Computed values

Pt-Cu-Al compound Pt2Cu4Al9 (R3, No. 146), Au-for-Pt substitution (site 2 of 2), on 1 of 4 sublattice sites
functional: PBEsol
substitutional energy: 1.81 eV

La-Ir-Cu compound La2Ir2Cu (Immm, No. 71), (100)-oriented surface, 4.3 Å thick film
functional: r2SCAN
computed energy band gap: 0.00 eV

Mg4PbP2As2 (P4/mmm), neutral Pb vacancy, 36-atom cell, from the pure elements
functional: r2SCAN+rVV10
remark: doubtful: it includes the strain energy of another functional's geometry
defect formation energy: 2.61 eV

Ir-Co compound Ir3Co4 (Imm2, No. 44)
functional: PBEsol
remark: not the ground state
unit-cell edge length a: 2.615 angstrom
lattice parameter b: 3.589 angstrom
c: 17.96 angstrom
D_calc: 16.01 g/cc
⟨d_NN⟩: 2.482 angstrom
mean bond length at the Ir site for 12-fold coordination: 2.596 angstrom

CoNi2Te2 (cobalt nickel telluride) (Ibam, No. 72), (010)-oriented surface, 10.4 Å thick film
functional: PBEsol
E_vac − E_F: 4.33 eV

CaZrNb2O8 (calcium zirconium niobium oxide) (I-4m2, No. 119)
functional: PBEsol
average volume per atom: 13.7 Å3/atom

Cs3Cl2Br (P-3m1)
functional: PBEsol
computed energy band gap: 4.56 eV

Mg-Ti-Pt compound Mg4TiPt5 (P4/mmm, No. 123)
functional: PET-OMAD-S (machine-learned potential)
bulk modulus B_0: 132 GPa